r²SCAN+rVV10 on rev-vdW-DF2 geometries gives an ordered monolayer of the phosphonic acid C10H6F17O3P (R-PO(OH)2 → RPO3H* + ½ H2, R = 1H,1H,2H,2H-perfluorodecyl) on pristine Ru(0001) (remark: this kind of calculation missed its lab check) a packing density with the lowest energy per molecule (out of 2.27, 2.65 and 3.17) of 3.17 molecules/nm². r2SCAN predicts that an O atom (bonded to 1 Ga and 2 Zn; 1.76 Å from the defect) at an O vacancy (charge +2; the missing O was bonded to 2 Ga and 1 Zn; nearest metals Zn at 2.0 Å, Ga at 2.2 Å, Ga at 2.9 Å, Zn at 3.3 Å and Ga at 3.5 Å) in amorphous Ga-Zn oxide (Ga:Zn = 1:1) (remark: not checked against measurements; a learned potential made the glass; without the cell's charged background, about 0.2 eV higher per unit of positive charge; with the core hole its sign may differ) has an initial-state O 1s binding-energy shift (relative to its element's mean in the defect-free film) of -0.06 eV and an initial-state O 1s binding-energy shift (relative to the same atom without the defect) of 0.03 eV. r²SCAN+rVV10 gives a shorted capacitor of wurtzite Zn0.67Mg0.33O (0001) between Mo-ended MoN(0001) electrodes (8 cation planes thick, ordered alloy with zigzag chains of the rarer cation, NiAs-type MoN strained to fit the film, single domain) (remark: not checked against measurements; an interface reacted; carriers spilled into the film in r2SCAN+rVV10, so barriers and fields reflect a pinned band edge, not the interface) an out-of-plane zero-field polarization of the structure in the film's middle (counted from the layered hexagonal structure) of 81.7 μC/cm² and an electric displacement field in the film's middle of 80.9 μC/cm². LAK on r²SCAN geometries gives an O atom (bonded to 2 In and 2 Ga at 1.91 to 2.38 Å) in amorphous In-Ga-Zn-O (In:Ga:Zn = 2:1:2) (undefected host, quenched structure no. 7) (remark: such values missed their lab check; a learned potential made the glass) a quadrupole coupling C_Q of ¹⁷O of 2.97 MHz. PBEsol on r²SCAN geometries predicts that K migration by the vacancy mechanism in W [Im-3m] (on W's site, paired with a vacancy of W) (remark: not checked against measurements) has a migration barrier (in all three dimensions) of 2.33 eV, a top of the highest hop in which the guest moves (above the lowest guest-vacancy pair) of 0.03 eV and a solute-vacancy binding energy (positive if they attract) of 1.11 eV. optB88-vdW//rev-vdW-DF2 predicts that CCHNH adsorbed on CoSi2(110) exposing both Co and Si atoms (remark: the same calculation in rev-vdW-DF2 missed its lab check) has a formation energy (against CH4(g), NH3(g) and H2(g)) of 2.45 eV. harmonic transition-state theory on r²SCAN+rVV10//rev-vdW-DF2 predicts that Si3H8(ad) → SiH3SiH2(ad) + SiH3(ad) on RhSi(011) (MnP prototype, axis lengths b < a < c, Si-terminated) with Si precoverage 12.6 nm⁻² (1.58 nm² of surface per periodic cell) (remark: the same calculation in rev-vdW-DF2 missed its lab check on clean surfaces' barriers; the search may have missed a lower arrangement of the layer) has a log10 of the forward rate constant in s⁻¹ (200 °C) of 5.1, a log10 of the forward rate constant in s⁻¹ (300 °C) of 6.3, a log10 of the forward rate constant in s⁻¹ (400 °C) of 7.1, a log10 of the backward rate constant in s⁻¹ (300 °C, per site at unit coverages) of -4.3 and a log10 of the reaction probability per collision from the gas (300 °C) of -5.6. r²SCAN+rVV10 predicts that polar orthorhombic (Pca21) ZrO2 with Si on 3.12% of the cation sites and Ti on 3.12% of the cation sites (cell and ions relaxed to zero stress, single Zr30SiTiO64 SQS cell, single-domain state, 1 along the long axis, 3 along P measured from the fluorite phase) (remark: not checked against measurements; the polar phase is strongly distorted) has a piezoelectric constant e31 of 0.10 C/m², a piezoelectric constant e32 of -2.69 C/m², a piezoelectric constant e15 of -0.10 C/m² and a piezoelectric constant e24 of 1.33 C/m². PBEsol ΔSCF on r²SCAN+rVV10 geometries gives a C atom (in C2H3O2; bonded to 3 H and C) of reacted acetic acid (split into C2H3O2 (on Ta) and H (on O)) on amorphous Ta2O5 surface at a coverage of 4.7 OH per nm² (θ = 0.79 nm⁻²) (remark: not checked against measurements; one small patch, and a learned potential made the glass; the surface is metastable, as it has a lower form; other products may be lower) a core-level C 1s binding-energy shift (relative to C bonded to 3 H and C in gaseous AcOH) of -2.08 eV. HSE06 gives Se on O's site in monoclinic ZrO2 [P21/c] (charge +1, spin 1/2, on the O site with 3 Zr at a mean 2.09 Å, about C1 symmetry, nucleus: O with 4 Zr at 2.18 to 2.28 Å, 2.85 Å from the atom with the most spin) (remark: this charge is never the stable one) a net p spin on the atom (in its PAW sphere) of 0.044 electrons. r2SCAN gives an O atom (bonded to 1 In, 1 Ga and 2 Zn; 3.88 Å from the defect) at interstitial H (charge -1; as H on metal; nearest metals In at 1.9 Å, In at 2.2 Å, In at 2.7 Å, In at 2.8 Å and Ga at 2.9 Å) in amorphous In-Ga-Zn oxide (In:Ga:Zn = 3:2:1) (remark: not checked against measurements; a learned potential made the glass; usually not the lowest form at this charge; without the cell's charged background, about 0.2 eV higher per unit of positive charge; with the core hole its sign may differ) an initial-state O 1s binding-energy shift (relative to its element's mean in the defect-free film) of 0.16 eV and an initial-state O 1s binding-energy shift (relative to the same atom without the defect) of -0.28 eV. RPBE gives a single Au adatom on the Cu(110) surface (remark: the same calculation in r2SCAN+rVV10 missed its lab check on barriers) a hopping diffusion barrier in the easiest direction of 0.339 eV, a hopping diffusion barrier in the second easiest direction of 0.785 eV and a barrier for exchange with a surface atom of 0.334 eV.